Zr5Hg4C2N2 [P3m1] was studied in DFT-r2SCAN, where its net magnetization equals 0.0 μ_B/atom. Within DFT-r2SCAN, MnNi8Zn3N3 [Pmma] is found to have a maximum local moment m_max of 2.90 Bohr magnetons, a saturation magnetisation μ_0M_s of 0.00 T, a magnitude of the spin polarization at the Fermi level of 0.00 % and a min(E_non-FM) − E_FM of -36 meV per magnetic atom.